DFT results

| Compound | Space group | Theory | Volume per atom [Å3/atom] |
|---|---|---|---|
| KAg3HfSe4 | P-43m, cubic | r2SCAN | 30.2 |